Simulation summary

PBEsol predicts that CaC2-II (010) [No. 15] (slab thickness = 6.1 Å) has a valence band maximum below the vacuum level of 4.89 eV.
PBE0@PBE predicts that the (101) surface of NaInTe2 [I4/mcm] (5.4 Å film) has a valence band maximum below the vacuum level of 4.99 eV.
PBEsol predicts that Al2O3 (11-20) [No. 160] (slab thickness = 10.6 Å) has a valence band maximum below the vacuum level of 6.75 eV.
r²SCAN+rVV10 gives a two-dimensional structure of Pt3HfS3Se5 [No. 6] (2-layer) (remark: doubtful) a valence band maximum below the vacuum level of 5.62 eV.
PBE+D3(BJ) predicts that B1 AlN (110) (slab thickness = 7.2 Å) has a valence band maximum below the vacuum level of 4.43 eV. Measurements on AlN (P63mc) find an ionisation energy of 9.5 eV (air-exposed epitaxial film, unchanged after sputter and anneal, synchrotron ARUPS).
PBEsol predicts that a two-dimensional structure of Al4Te2SeS has a valence band maximum below the vacuum level of 5.62 eV.
r2SCAN gives Be2MgAs2 (11-20) [No. 164] (slab thickness = 7.5 Å) a valence band maximum below the vacuum level of 5.03 eV.
PBEsol predicts that ZrHfO4 (001) [No. 11] (slab thickness = 14.3 Å) (remark: doubtful: the cells may differ in a second way, such as a distortion that only some of them made, so their differences needn't come from the stated change) has a valence band maximum below the vacuum level of 5.77 eV.
PBE+D3(BJ) predicts that ZnMgSSe (11-20) [No. 160] (slab thickness = 4.0 Å) has a valence band maximum below the vacuum level of 6.12 eV.
PBEsol gives the (11-20) surface of NaBiS2 [R-3m] (8.0 Å film) a valence band maximum below the vacuum level of 4.79 eV.
PBE+D3(BJ) predicts that the (110) surface of rock-salt MgS [Fm-3m] (7.3 Å film) has a valence band maximum below the vacuum level of 5.43 eV.
PBE+D3(BJ) predicts that a two-dimensional structure of GaIn5Te3Se3 [No. 8] (2-layer) (remark: doubtful) has a valence band maximum below the vacuum level of 5.22 eV.